| formula | symmetry | theory | result | measured |
|---|---|---|---|---|
| Ag2InS2Cl | Cmc21 | r²SCAN+rVV10 | density 4.93 g/cm^3; energy relative to competing phases 39 meV per atom; cohesive energy (E_coh) 3.31 eV/atom | - |
| Tl2GeAs2S6 | P-3 | rev-vdW-DF2 | density 5.14 g/cm^3; energy relative to competing phases 28 meV per atom | - |
| Rb2GeBr4 | I4/mmm | r²SCAN+rVV10 | density 3.75 g/cm^3; energy relative to competing phases 27 meV per atom; cohesive energy (E_coh) 3.06 eV/atom | - |
| SrC4O4 (strontium squarate) | P4/m | r²SCAN+rVV10 | density 2.85 g/cm^3; energy relative to competing phases 409 meV per atom; cohesive energy (E_coh) 6.13 eV/atom | - |
| Nb10O23I4 | Cmm2 | r²SCAN+rVV10 | density 4.97 g/cm^3; energy relative to competing phases 24 meV per atom | - |
| WOBr2 | C2/m | optB86b-vdW | density 6.90 g/cm^3; energy relative to competing phases -4 meV per atom; DOS at the Fermi level 0.31 per eV per atom | WOBr2 (phase not stated): density 6.13 g/cm³ |
| Ga3Si5P2 | Pmm2 | DFT-r2SCAN | density 3.32 g/cm^3; energy relative to competing phases 42 meV per atom; DOS at the Fermi level 0.10 per eV per atom | - |
| Rb2ThF6 | P-62m | r²SCAN+rVV10 | density 5.63 g/cm^3; cohesive energy (E_coh) 5.41 eV/atom | - |
| ScGa2Al3 | P4/mmm | DFT-r2SCAN | density 4.40 g/cm^3; energy relative to competing phases 25 meV per atom; cohesive energy (E_coh) 3.73 eV/atom; DOS at the Fermi level 0.45 per eV per atom | - |
| Sr2Pt2Al | Immm | DFT-r2SCAN | density 8.23 g/cm^3; energy relative to competing phases 28 meV per atom; cohesive energy (E_coh) 4.65 eV/atom; DOS at the Fermi level 0.38 per eV per atom | - |
| RuRhSb2 | P21 | DFT-r2SCAN | density 10.31 g/cm^3; energy relative to competing phases 294 meV per atom; cohesive energy (E_coh) 4.29 eV/atom; DOS at the Fermi level 0.82 per eV per atom | - |
| Pb(HCO2)(OH) | P-1 | DFT-r2SCAN | density 5.08 g/cm^3; energy relative to competing phases 107 meV per atom; cohesive energy (E_coh) 4.44 eV/atom | - |
| AgBi2S3Cl | P21/m | r²SCAN+rVV10 | density 6.74 g/cm^3; energy relative to competing phases -9 meV per atom; cohesive energy (E_coh) 3.25 eV/atom | - |
| LiMgGa | P-3m1 | DFT-r2SCAN | density 3.18 g/cm^3; energy relative to competing phases 63 meV per atom; cohesive energy (E_coh) 2.24 eV/atom; DOS at the Fermi level 0.24 per eV per atom | - |
| NaZr2S3 | P-3m1 | DFT-r2SCAN | density 4.33 g/cm^3; cohesive energy (E_coh) 5.30 eV/atom; DOS at the Fermi level 0.234 per eV per atom | - |
| VMoP2 | P-6m2 | DFT-PBEsol | density 6.41 g/cm^3; DOS at the Fermi level 0.59 per eV per atom | - |
| K2BeSnSb2 | Pm | DFT-r2SCAN | density 3.81 g/cm^3; energy relative to competing phases 75 meV per atom; cohesive energy (E_coh) 2.65 eV/atom | - |
| CuIn4 | Im-3m | DFT-r2SCAN | density 7.17 g/cm^3; cohesive energy (E_coh) 2.66 eV/atom; DOS at the Fermi level 0.408 per eV per atom | - |
| Ca2BN2Cl | R-3m | DFT-r2SCAN | density 2.44 g/cm^3; energy relative to competing phases -48 meV per atom; cohesive energy (E_coh) 5.29 eV/atom | Ca2BN2Cl (orthorhombic): density 2.5 g/cm³ (from X-ray cell) |
| NbSe3 | P21/m | r²SCAN+rVV10 | density 6.41 g/cm^3; energy relative to competing phases 29 meV per atom; cohesive energy (E_coh) 4.49 eV/atom; DOS at the Fermi level 0.29 per eV per atom | NbSe3 (monoclinic, Pm): density 6.406 g/cm³ |
| CsYO2 | P63mc | DFT-r2SCAN | density 5.67 g/cm^3; cohesive energy (E_coh) 5.48 eV/atom | - |
| Li3GeO | P4/mmm | DFT-r2SCAN | density 2.99 g/cm^3; cohesive energy (E_coh) 3.37 eV/atom; DOS at the Fermi level 0.279 per eV per atom | - |
| PdPb2 | I4/mcm | DFT-r2SCAN | density 12.20 g/cm^3; energy relative to competing phases -3 meV per atom; cohesive energy (E_coh) 3.46 eV/atom; DOS at the Fermi level 0.50 per eV per atom | - |
| PtP2H2 | P-3m1 | r²SCAN+rVV10 | density 6.37 g/cm^3; cohesive energy (E_coh) 3.80 eV/atom | - |